formula  space group  theory  D(E) averaged from about 0.4 eV below to about 0.4 eV above E<sub>F</sub> [states/eV per atom]
AlCu  R-3m  DFT (PBEsol)  0.317